Calculated properties

InP2Pd8 [#12] by DFT-r2SCAN -> mean Bader charge (Pd) -0.11 e, mean Bader charge (In) 0.77 e, mean Bader charge (P) 0.07 e
NiSi3Ti3 [#12] by DFT-r2SCAN -> mean Bader charge (Ti) 1.32 e, mean Bader charge (Ni) -1.04 e, mean Bader charge (Si) -0.97 e
Sc6C2PS3 [C2/m] by DFT-r2SCAN -> mean Bader charge (Sc) 1.74 e, mean Bader charge (C) -2.19 e, mean Bader charge (P) -1.79 e, mean Bader charge (S) -1.43 e
Ba4Co3O12Y [#8] by r2SCAN+U -> mean Bader charge (Ba) 1.61 e, mean Bader charge (Y) 2.17 e, mean Bader charge (Co) 1.69 e, mean Bader charge (O) -1.14 e
Ca2ScRhO6 [P21/c] by DFT-r2SCAN -> mean Bader charge (Ca) 1.60 e, mean Bader charge (Sc) 2.07 e, mean Bader charge (Rh) 1.84 e, mean Bader charge (O) -1.19 e
LuRbSe2 [#194] by r2SCAN+rVV10 -> mean Bader charge (Rb) 0.78 e, mean Bader charge (Lu) 1.93 e, mean Bader charge (Se) -1.36 e
Cr3O8Zn2 [#2] by r2SCAN+U -> mean Bader charge (Zn) 1.39 e, mean Bader charge (Cr) 2.06 e, mean Bader charge (O) -1.12 e
Ni5SbSn [#123] by DFT-r2SCAN -> mean Bader charge (Ni) -0.14 e, mean Bader charge (Sn) 0.54 e, mean Bader charge (Sb) 0.19 e